Within RPBE, a 2D sheet of FePTe3 is found to have an electron affinity (EA) of 4.53 eV.

the In2AlAs2Sb(11-20) surface (P3m1) (slab thickness = 6.5 Å) was studied in HSE06, where its electron affinity (EA) equals 4.46 eV.

A 2D sheet of Bi2InSbS2Te4 was studied in HSE06 (remark: doubtful), where its electron affinity (EA) equals 4.29 eV.

A 2D sheet of SbBr3 (C2/m) (1-layer) was studied in HSE06, where its electron affinity (EA) equals 4.05 eV.